According to DFT (PBEsol), MgLaAu2Zn2 (space group #164) has a wavenumber of the lowest-lying optical phonon at the Brillouin zone centre (negative if imaginary) of 58.28 cm⁻¹.
According to DFT (PBEsol), CaCu2P (space group #119) has a calculated density of 4.651 g/cc, a mean NN distance of 2.410 angstrom, a unit cell dimension a of 4.049 angstrom, a c-axis lattice parameter of 8.629 angstrom and a mean distance d_avg of the 2 nearest atoms from the Cu site of 2.227 angstrom.